amorphous InGaZnO4, In atom (neighbours O at 2.05, 2.07, 2.13, 2.29 and 2.45 Å; nearest metal Zn at 3.17 Å; 2.66 Å from the defect) at an O vacancy holding two H (charge +1; as two H on metals; the missing O was bonded to 1 Ga and 3 Zn; nearest metals Zn at 1.8 Å, Zn at 1.9 Å, Zn at 2.6 Å, Ga at 3.1 Å and In at 3.4 Å)
functional: HSE06 on r2SCAN geometries
remark: a learned potential made the glass; the structure isn't a minimum in HSE06; this form is never the stable one in HSE06
net s spin on the atom (in its PAW sphere): -0.003 electrons
net p spin on the atom (in its PAW sphere): -0.004 electrons
net d spin on the atom (in its PAW sphere): -0.001 electrons